Relaxed structures from a DFT study of Zr(NEtMe)4 adsorbed on bare GaN(10-10)

They can include metastable forms and reference structures, such as a clean host or a free molecule. Learned potentials proposed many of the starting structures, and made any amorphous part.

A slab (C12Ga88H32N92Zr), relaxed in r2SCAN+rVV10 with the first 88 atoms held:
225
Lattice="14.069 0 0 -4.8031 12.853 0 0 0 33" pbc="T T F"
N 3.445 1.013 5
N 9.403 2.182 5
N 1.293 3.35 5
N 7.251 4.519 5
N -0.86 5.687 5
N 5.099 6.856 5
N 11.057 8.024 5
N 2.946 9.193 5
N 8.905 10.361 5
N 0.794 11.529 5
N 6.753 12.698 5
Ga 12.874 1.059 5.248
Ga 4.763 2.227 5.248
Ga 10.721 3.396 5.248
Ga 2.611 4.564 5.248
Ga 8.569 5.732 5.248
Ga 0.458 6.901 5.248
Ga 6.417 8.069 5.248
Ga -1.694 9.238 5.248
Ga 4.264 10.406 5.248
Ga -3.846 11.575 5.248
Ga 2.112 12.743 5.248
Ga 10.024 0.594 5.796
Ga 1.913 1.762 5.796
Ga 7.872 2.93 5.796
Ga -0.239 4.099 5.796
Ga 5.719 5.267 5.796
Ga -2.392 6.436 5.796
Ga 3.567 7.604 5.796
Ga 9.525 8.773 5.796
Ga 1.415 9.941 5.796
Ga 7.373 11.11 5.796
Ga -0.738 12.278 5.796
N 0.483 0.445 5.881
N 6.441 1.613 5.881
N 12.4 2.782 5.881
N 4.289 3.95 5.881
N 10.247 5.119 5.881
N 2.137 6.287 5.881
N 8.095 7.455 5.881
N -0.016 8.624 5.881
N 5.943 9.793 5.881
N -2.168 10.961 5.881
N 3.791 12.129 5.881
N 10.475 1.009 7.729
N 2.364 2.178 7.729
N 8.323 3.346 7.729
N 0.212 4.514 7.729
N 6.17 5.683 7.729
N -1.94 6.851 7.729
N 4.018 8.02 7.729
N 9.976 9.188 7.729
N 1.866 10.357 7.729
N 7.824 11.525 7.729
N -0.287 12.694 7.729
Ga 5.942 1.153 7.779
Ga 11.9 2.322 7.779
Ga 3.789 3.49 7.779
Ga 9.748 4.659 7.779
Ga 1.637 5.827 7.779
Ga 7.595 6.995 7.779
Ga -0.515 8.164 7.779
Ga 5.443 9.332 7.779
Ga -2.667 10.501 7.779
Ga 3.291 11.669 7.779
Ga 9.249 12.838 7.779
N 7.502 0.431 8.649
Ga 2.98 0.585 8.622
N 13.46 1.599 8.649
Ga 8.939 1.754 8.622
N 5.35 2.768 8.649
Ga 0.828 2.922 8.622
N 11.308 3.936 8.649
Ga 6.787 4.091 8.622
N 3.197 5.104 8.649
Ga -1.324 5.259 8.622
N 9.156 6.273 8.649
Ga 4.634 6.428 8.622
N 1.045 7.441 8.649
Ga 10.592 7.596 8.622
N 7.003 8.61 8.649
Ga 2.482 8.765 8.622
N -1.107 9.778 8.649
Ga 8.44 9.933 8.622
N 4.851 10.947 8.649
Ga 0.33 11.101 8.622
N -3.26 12.115 8.649
Ga 6.288 12.27 8.622
Ga 7.039 0.003 10.51
N 3.446 1.015 10.479
Ga 12.991 1.17 10.507
N 9.396 2.19 10.486
Ga 4.886 2.339 10.508
N 1.292 3.353 10.478
Ga 10.832 3.51 10.51
N 7.252 4.518 10.475
Ga 2.734 4.675 10.508
N -0.872 5.695 10.486
Ga 8.68 5.835 10.493
N 5.108 6.847 10.483
Ga 0.574 7.009 10.506
N 11.06 8.031 10.469
Ga 6.539 8.171 10.509
N 2.952 9.193 10.481
Ga -1.574 9.348 10.502
N 8.909 10.353 10.485
Ga 4.389 10.515 10.509
N 0.799 11.529 10.479
Ga -3.731 11.684 10.506
N 6.754 12.698 10.483
Ga 9.994 0.574 11.346
Ga 1.888 1.74 11.347
Ga -0.269 4.078 11.338
Ga 3.546 7.575 11.343
Ga 1.39 9.915 11.346
Ga 7.352 11.082 11.349
Ga -0.76 12.257 11.346
N 0.458 0.427 11.403
N 6.42 1.59 11.396
N 12.373 2.765 11.401
Ga 7.828 2.919 11.383
N 4.265 3.928 11.394
N 10.213 5.117 11.411
Ga 5.703 5.224 11.378
N 2.114 6.269 11.398
Ga 11.638 6.439 11.372
N 8.09 7.424 11.408
N -0.038 8.604 11.4
Ga 9.52 8.74 11.373
N 5.928 9.766 11.405
N -2.188 10.942 11.395
N 3.773 12.105 11.404
N 2.386 2.201 13.241
N 8.331 3.373 13.249
N 0.234 4.534 13.237
N 6.194 5.691 13.24
N -1.961 6.884 13.245
N 4.036 8.036 13.249
N 9.995 9.181 13.238
N 1.884 10.37 13.248
N -0.259 12.712 13.241
Ga 0.008 0.015 13.331
N 10.498 1.028 13.25
Ga 5.968 1.208 13.33
Ga 11.924 2.349 13.325
Ga 3.85 3.506 13.327
Ga 9.758 4.674 13.288
Ga 1.669 5.846 13.326
Ga 7.607 7.006 13.28
Ga -0.503 8.179 13.318
Ga 5.474 9.345 13.329
Ga -2.649 10.518 13.306
N 7.846 11.543 13.254
Ga 3.315 11.691 13.335
Ga -1.439 5.173 13.834
Ga 2.869 0.479 13.864
Ga 8.807 1.651 13.86
Ga 0.711 2.813 13.869
Ga 4.519 6.303 13.858
Ga 2.352 8.643 13.869
Ga 8.335 9.82 13.878
Ga 0.202 10.988 13.865
Ga 6.162 12.155 13.872
N 7.499 0.426 14.127
N 13.454 1.605 14.143
N 5.362 2.775 14.129
N 11.305 3.96 14.102
N 3.195 5.095 14.126
N 1.03 7.432 14.132
N 7.018 8.588 14.125
N -1.118 9.772 14.133
N 4.852 10.933 14.138
N -3.254 12.115 14.119
Ga 6.729 4.046 14.157
Ga 10.554 7.589 14.168
N 9.126 6.247 14.251
H 9.808 10.582 15.593
N 7.177 4.519 16.063
H -2.048 5.999 16.139
H -1.177 7.559 16.135
N 10.752 7.701 16.126
H 8.502 2.874 16.16
H 10.983 3.84 16.22
H 5.076 4.227 16.181
H 5.614 5.907 16.249
H 6.249 8.082 16.241
H 6.798 2.445 16.417
Zr 8.89 6.144 16.419
H 8.685 9.379 16.386
C -2.063 7.031 16.511
H -2.345 9.544 16.452
C 9.613 9.953 16.471
C 7.564 3.204 16.62
C 5.838 4.894 16.608
C -3.27 9.041 16.762
C 10.809 3.796 17.299
C 6.522 8.152 17.294
H 9.474 10.667 17.285
H 10.312 2.83 17.496
N 7.762 7.438 17.542
H 6.635 9.224 17.512
H 12.764 2.969 17.618
H -1.991 6.96 17.602
H 7.75 3.249 17.694
N 9.9 4.872 17.681
H -3.198 8.881 17.846
H -1.369 4.713 17.891
H 5.701 7.775 17.917
C 12.153 3.778 18.024
C 5.7 4.875 18.12
H 4.72 5.272 18.392
H 5.761 3.861 18.518
H 6.462 5.491 18.596
H 8.648 8.945 18.694
C 8.405 7.875 18.78
H 9.37 7.361 18.886
H 12.041 3.605 19.096
C 9.539 4.775 19.087
H 8.636 5.343 19.307
H 9.335 3.729 19.359
H 10.332 5.136 19.756
H 6.663 8.267 20.014
C 7.586 7.687 20.054
H 7.316 6.645 20.228
H 8.161 8.035 20.915

A slab (C12Ga88H32N92Zr), relaxed in r2SCAN+rVV10 with the first 88 atoms held:
225
Lattice="14.069 0 0 -4.8031 12.853 0 0 0 33" pbc="T T F"
N 3.445 1.013 5
N 9.403 2.182 5
N 1.293 3.35 5
N 7.251 4.519 5
N -0.86 5.687 5
N 5.099 6.856 5
N 11.057 8.024 5
N 2.946 9.193 5
N 8.905 10.361 5
N 0.794 11.529 5
N 6.753 12.698 5
Ga 12.874 1.059 5.248
Ga 4.763 2.227 5.248
Ga 10.721 3.396 5.248
Ga 2.611 4.564 5.248
Ga 8.569 5.732 5.248
Ga 0.458 6.901 5.248
Ga 6.417 8.069 5.248
Ga -1.694 9.238 5.248
Ga 4.264 10.406 5.248
Ga -3.846 11.575 5.248
Ga 2.112 12.743 5.248
Ga 10.024 0.594 5.796
Ga 1.913 1.762 5.796
Ga 7.872 2.93 5.796
Ga -0.239 4.099 5.796
Ga 5.719 5.267 5.796
Ga -2.392 6.436 5.796
Ga 3.567 7.604 5.796
Ga 9.525 8.773 5.796
Ga 1.415 9.941 5.796
Ga 7.373 11.11 5.796
Ga -0.738 12.278 5.796
N 0.483 0.445 5.881
N 6.441 1.613 5.881
N 12.4 2.782 5.881
N 4.289 3.95 5.881
N 10.247 5.119 5.881
N 2.137 6.287 5.881
N 8.095 7.455 5.881
N -0.016 8.624 5.881
N 5.943 9.793 5.881
N -2.168 10.961 5.881
N 3.791 12.129 5.881
N 10.475 1.009 7.729
N 2.364 2.178 7.729
N 8.323 3.346 7.729
N 0.212 4.514 7.729
N 6.17 5.683 7.729
N -1.94 6.851 7.729
N 4.018 8.02 7.729
N 9.976 9.188 7.729
N 1.866 10.357 7.729
N 7.824 11.525 7.729
N -0.287 12.694 7.729
Ga 5.942 1.153 7.779
Ga 11.9 2.322 7.779
Ga 3.789 3.49 7.779
Ga 9.748 4.659 7.779
Ga 1.637 5.827 7.779
Ga 7.595 6.995 7.779
Ga -0.515 8.164 7.779
Ga 5.443 9.332 7.779
Ga -2.667 10.501 7.779
Ga 3.291 11.669 7.779
Ga 9.249 12.838 7.779
N 7.502 0.431 8.649
Ga 2.98 0.585 8.622
N 13.46 1.599 8.649
Ga 8.939 1.754 8.622
N 5.35 2.768 8.649
Ga 0.828 2.922 8.622
N 11.308 3.936 8.649
Ga 6.787 4.091 8.622
N 3.197 5.104 8.649
Ga -1.324 5.259 8.622
N 9.156 6.273 8.649
Ga 4.634 6.428 8.622
N 1.045 7.441 8.649
Ga 10.592 7.596 8.622
N 7.003 8.61 8.649
Ga 2.482 8.765 8.622
N -1.107 9.778 8.649
Ga 8.44 9.933 8.622
N 4.851 10.947 8.649
Ga 0.33 11.101 8.622
N -3.26 12.115 8.649
Ga 6.288 12.27 8.622
N 3.448 1.015 10.479
Ga 12.989 1.17 10.508
N 9.406 2.186 10.479
Ga 4.884 2.342 10.51
N 1.291 3.353 10.479
Ga 10.839 3.513 10.511
N 7.242 4.527 10.482
Ga 2.732 4.675 10.507
N -0.863 5.692 10.483
Ga 8.679 5.846 10.508
N 5.098 6.858 10.472
Ga 0.586 7.008 10.509
N 11.046 8.03 10.483
Ga 6.527 8.172 10.495
N 2.96 9.178 10.49
Ga -1.579 9.345 10.501
N 8.909 10.365 10.47
Ga 4.39 10.505 10.513
N 0.801 11.528 10.48
Ga -3.73 11.689 10.501
N 6.758 12.687 10.486
Ga 2.237 12.851 10.507
Ga 10.001 0.569 11.339
Ga 1.888 1.742 11.347
Ga 7.843 2.912 11.34
Ga -0.266 4.078 11.35
Ga 11.644 6.419 11.347
Ga 1.396 9.908 11.34
Ga -0.762 12.253 11.34
N 0.46 0.428 11.398
N 6.425 1.59 11.397
N 12.374 2.765 11.406
N 4.262 3.927 11.398
N 10.217 5.106 11.409
Ga 5.671 5.258 11.375
N 2.117 6.263 11.4
N 8.064 7.453 11.409
Ga 3.56 7.557 11.394
N -0.04 8.606 11.39
Ga 9.491 8.771 11.371
N 5.938 9.756 11.422
N -2.191 10.943 11.389
Ga 7.369 11.072 11.373
N 3.777 12.104 11.402
N 10.494 1.034 13.243
N 2.384 2.198 13.243
N 8.345 3.365 13.246
N 0.232 4.534 13.246
N 6.17 5.709 13.223
N 9.972 9.209 13.236
N 1.894 10.372 13.244
N 7.852 11.512 13.242
N -0.268 12.709 13.24
Ga -0.002 0.006 13.315
Ga 5.964 1.176 13.325
Ga 11.922 2.356 13.337
Ga 3.808 3.546 13.335
Ga 9.763 4.694 13.337
Ga 1.699 5.839 13.334
N -1.935 6.874 13.25
Ga 7.602 7.004 13.279
N 4.056 8.012 13.275
Ga -0.49 8.181 13.31
Ga 5.463 9.337 13.309
Ga -2.65 10.521 13.296
Ga 3.323 11.686 13.325
Ga 6.649 3.986 13.833
Ga 6.188 12.164 13.836
Ga 2.854 0.473 13.86
Ga 8.81 1.64 13.868
Ga 0.706 2.811 13.874
Ga -1.443 5.152 13.871
Ga 10.461 7.501 13.882
Ga 2.371 8.638 13.854
Ga 0.212 10.987 13.856
N 7.499 0.418 14.133
N 13.453 1.594 14.137
N 5.343 2.76 14.116
N 11.297 3.946 14.145
N 9.123 6.289 14.148
N 1.035 7.435 14.103
N -1.111 9.779 14.104
N 4.873 10.939 14.119
N -3.268 12.107 14.124
N 3.202 5.106 14.162
Ga 4.587 6.358 14.198
Ga 8.438 9.913 14.163
N 6.995 8.587 14.262
H -2.642 9.017 15.605
H 6.96 5.282 15.831
H 2.411 7.375 16.049
H 5.376 4.478 16.118
N 5.32 6.622 16.065
N 8.579 10.125 16.119
H 6.95 11.491 16.116
H 8.556 12.267 16.137
H 10.111 7.995 16.345
H 4.821 10.738 16.31
C 6.003 5.346 16.366
Zr 6.952 8.336 16.423
H 3.637 8.646 16.364
H -3.595 11.002 16.396
H 8.835 5.504 16.464
C -3.31 8.87 16.461
C 7.973 11.412 16.502
C 9.927 10.115 16.738
C 3.164 7.739 16.751
H 3.69 5.688 17.023
C 4.194 6.664 17.038
H -2.643 8.654 17.299
H 6.251 5.291 17.429
C 9.02 5.954 17.438
H 10.085 6.236 17.424
C 4.909 10.58 17.388
N 8.21 7.161 17.565
H 7.89 11.485 17.593
H 2.632 8.022 17.663
N 5.749 9.429 17.685
H 9.786 10.224 17.821
H 3.897 10.433 17.79
H 5.302 11.503 17.834
H 4.617 6.785 18.042
H 9.439 4.052 18.348
H 7.792 4.615 18.649
C 8.831 4.934 18.558
H 8.164 8.917 18.746
C 8.577 7.904 18.765
H 9.667 8.009 18.838
C 5.583 9.01 19.074
H 6.118 8.069 19.237
H 4.519 8.782 19.245
H 9.148 5.327 19.526
H 8.223 7.43 19.689
H 7.074 10.329 19.955
C 6.032 10.037 20.109
H 5.423 10.94 20.064
H 5.94 9.623 21.115

A slab (C12Ga88H32N92Zr), relaxed in r2SCAN+rVV10 with the first 88 atoms held:
225
Lattice="14.069 0 0 -4.8031 12.853 0 0 0 33" pbc="T T F"
N 3.445 1.013 5
N 9.403 2.182 5
N 1.293 3.35 5
N 7.251 4.519 5
N -0.86 5.687 5
N 5.099 6.856 5
N 11.057 8.024 5
N 2.946 9.193 5
N 8.905 10.361 5
N 0.794 11.529 5
N 6.753 12.698 5
Ga 12.874 1.059 5.248
Ga 4.763 2.227 5.248
Ga 10.721 3.396 5.248
Ga 2.611 4.564 5.248
Ga 8.569 5.732 5.248
Ga 0.458 6.901 5.248
Ga 6.417 8.069 5.248
Ga -1.694 9.238 5.248
Ga 4.264 10.406 5.248
Ga -3.846 11.575 5.248
Ga 2.112 12.743 5.248
Ga 10.024 0.594 5.796
Ga 1.913 1.762 5.796
Ga 7.872 2.93 5.796
Ga -0.239 4.099 5.796
Ga 5.719 5.267 5.796
Ga -2.392 6.436 5.796
Ga 3.567 7.604 5.796
Ga 9.525 8.773 5.796
Ga 1.415 9.941 5.796
Ga 7.373 11.11 5.796
Ga -0.738 12.278 5.796
N 0.483 0.445 5.881
N 6.441 1.613 5.881
N 12.4 2.782 5.881
N 4.289 3.95 5.881
N 10.247 5.119 5.881
N 2.137 6.287 5.881
N 8.095 7.455 5.881
N -0.016 8.624 5.881
N 5.943 9.793 5.881
N -2.168 10.961 5.881
N 3.791 12.129 5.881
N 10.475 1.009 7.729
N 2.364 2.178 7.729
N 8.323 3.346 7.729
N 0.212 4.514 7.729
N 6.17 5.683 7.729
N -1.94 6.851 7.729
N 4.018 8.02 7.729
N 9.976 9.188 7.729
N 1.866 10.357 7.729
N 7.824 11.525 7.729
N -0.287 12.694 7.729
Ga 5.942 1.153 7.779
Ga 11.9 2.322 7.779
Ga 3.789 3.49 7.779
Ga 9.748 4.659 7.779
Ga 1.637 5.827 7.779
Ga 7.595 6.995 7.779
Ga -0.515 8.164 7.779
Ga 5.443 9.332 7.779
Ga -2.667 10.501 7.779
Ga 3.291 11.669 7.779
Ga 9.249 12.838 7.779
N 7.502 0.431 8.649
Ga 2.98 0.585 8.622
N 13.46 1.599 8.649
Ga 8.939 1.754 8.622
N 5.35 2.768 8.649
Ga 0.828 2.922 8.622
N 11.308 3.936 8.649
Ga 6.787 4.091 8.622
N 3.197 5.104 8.649
Ga -1.324 5.259 8.622
N 9.156 6.273 8.649
Ga 4.634 6.428 8.622
N 1.045 7.441 8.649
Ga 10.592 7.596 8.622
N 7.003 8.61 8.649
Ga 2.482 8.765 8.622
N -1.107 9.778 8.649
Ga 8.44 9.933 8.622
N 4.851 10.947 8.649
Ga 0.33 11.101 8.622
N -3.26 12.115 8.649
Ga 6.288 12.27 8.622
Ga 7.04 0.004 10.5
N 3.448 1.027 10.47
Ga 13 1.161 10.516
N 9.409 2.181 10.479
Ga 4.88 2.352 10.504
N 1.298 3.336 10.496
Ga 10.849 3.507 10.513
N 7.248 4.52 10.479
Ga 2.723 4.675 10.514
N -0.866 5.695 10.487
Ga 8.691 5.843 10.511
N 5.093 6.855 10.479
Ga 0.565 7.017 10.521
N 11.043 8.03 10.484
Ga 6.537 8.177 10.508
N 2.938 9.196 10.486
Ga -1.584 9.321 10.472
N 8.911 10.345 10.484
Ga 4.389 10.514 10.507
N 0.8 11.537 10.47
Ga -3.755 11.681 10.472
N 6.764 12.688 10.482
Ga 10.007 0.566 11.342
Ga 7.851 2.912 11.345
Ga 3.539 7.581 11.349
Ga 1.382 9.932 11.346
N -2.165 10.961 11.315
Ga -0.743 12.291 11.34
N 0.483 0.405 11.421
N 6.419 1.597 11.388
Ga 1.913 1.724 11.395
N 12.388 2.754 11.411
N 4.257 3.931 11.415
Ga -0.263 4.078 11.352
N 10.229 5.093 11.396
Ga 5.692 5.247 11.357
N 2.103 6.275 11.413
Ga 11.632 6.427 11.38
N 8.062 7.426 11.391
N -0.061 8.634 11.44
Ga 9.479 8.729 11.415
N 5.916 9.767 11.394
Ga 7.358 11.061 11.374
N 3.767 12.109 11.397
Ga -2.691 10.5 13.067
N 10.493 1.032 13.245
N 8.349 3.374 13.24
N 6.199 5.715 13.246
N -1.923 6.879 13.236
N 4.04 8.037 13.246
N 7.832 11.54 13.233
N -0.291 12.693 13.203
Ga 5.953 1.172 13.292
N 2.393 2.117 13.298
Ga 11.936 2.34 13.342
Ga 3.794 3.491 13.346
N 0.239 4.525 13.26
Ga 9.776 4.72 13.334
Ga 1.651 5.861 13.346
Ga 7.658 7.054 13.338
Ga -0.527 8.193 13.344
N 9.987 9.198 13.267
Ga 5.506 9.343 13.33
N 1.845 10.375 13.257
Ga 3.311 11.688 13.316
Ga 9.268 12.826 13.305
Ga 6.157 12.15 13.845
Ga 8.812 1.649 13.854
Ga 0.724 2.796 13.876
Ga 6.669 3.99 13.859
Ga -1.444 5.163 13.878
Ga 4.518 6.309 13.872
Ga 2.371 8.657 13.865
Ga 0.191 11.019 13.904
N 7.491 0.432 14.108
N 13.48 1.568 14.144
N 5.354 2.764 14.119
N 11.313 3.934 14.132
N 3.186 5.101 14.14
N 9.175 6.294 14.117
N 1.026 7.474 14.145
N 7.024 8.624 14.135
N 4.833 10.931 14.118
Ga 2.936 0.441 14.155
Ga 10.554 7.545 14.158
Ga 8.37 9.907 14.151
N -3.279 11.957 14.188
N -1.24 9.859 14.267
H 1.259 12 15.508
H 9.064 12.561 15.727
H -0.813 8.164 15.763
H -1.419 6.526 15.937
Zr -2.83 10.545 15.883
H 5.129 1.293 15.95
N -2.907 8.033 16.042
N 8.921 10.471 16.049
H 6.519 11.8 16.049
N 3.28 0.229 16.05
H 1.363 1.098 16.29
C -1.525 7.564 16.319
H 9.275 7.103 16.437
C 4.663 0.478 16.521
C 8.671 11.88 16.477
C 0.74 12.091 16.477
H 2.705 2.228 16.553
H 11.932 0.503 16.672
C 2.372 1.188 16.702
H 8.313 8.56 16.747
H 7.031 9.725 16.675
H 0.184 11.185 16.735
H 10.651 6.109 16.769
C 10.28 7.139 16.845
C 7.22 12.271 16.752
C 8.088 9.604 16.916
H 1.582 12.176 17.169
H 9.244 12.066 17.401
H 4.624 0.842 17.555
H 6.874 11.962 17.738
H 2.306 1.019 17.783
H -0.048 7.175 17.8
C -1.076 7.543 17.772
H 10.251 7.402 17.903
N -2.41 10.746 17.901
H 8.233 9.844 17.972
H 10.169 9.261 18.05
H -1.085 8.546 18.194
H -1.163 12.363 18.25
H -1.682 6.889 18.399
C -3.298 9.9 18.686
C -1.648 11.583 18.814
H 0.15 10.373 18.98
H 10.087 10.514 19.291
H -2.755 9.238 19.369
H -2.345 12.077 19.511
C -0.586 10.847 19.631
H -1.01 10.08 20.28
H -0.062 11.562 20.269

The free adsorbate (C12H32N4Zr), relaxed in r2SCAN+rVV10:
49
C12H32N4Zr
Zr -0.11 -0.288 0.071
C 3.53 -1.496 0.794
C 2.164 -2.146 0.593
N 1.069 -1.474 1.274
C 1.099 -1.614 2.712
H 3.501 -0.461 0.446
H 3.824 -1.499 1.844
H 4.3 -2.029 0.232
H 2.205 -3.202 0.907
H 1.945 -2.165 -0.484
H 0.205 -1.166 3.152
H 1.114 -2.674 3.009
H 1.97 -1.134 3.18
C -3.569 -1.039 -1.89
C -2.071 -0.784 -2.031
N -1.24 -1.529 -1.102
C -1.235 -2.956 -1.318
H -3.895 -0.854 -0.865
H -3.817 -2.071 -2.141
H -4.137 -0.39 -2.56
H -1.762 -0.991 -3.069
H -1.879 0.293 -1.879
H -2.207 -3.422 -1.109
H -0.502 -3.428 -0.661
H -0.972 -3.206 -2.359
C -0.887 1.771 3.518
C -0.366 1.819 2.084
N -1.19 1.12 1.113
C -2.515 1.675 0.961
H -1.052 0.74 3.835
H -1.831 2.309 3.612
H -0.172 2.234 4.202
H -0.231 2.874 1.786
H 0.643 1.372 2.07
H -3.026 1.2 0.121
H -2.478 2.757 0.762
H -3.145 1.527 1.847
C 0.869 3.103 -1.868
C 1.613 2.051 -1.046
N 1.143 0.694 -1.257
C 1.616 0.115 -2.496
H 0.953 2.907 -2.938
H 1.27 4.102 -1.679
H -0.191 3.1 -1.604
H 1.508 2.306 0.015
H 2.692 2.11 -1.265
H 1.309 0.688 -3.383
H 1.218 -0.896 -2.619
H 2.715 0.046 -2.518
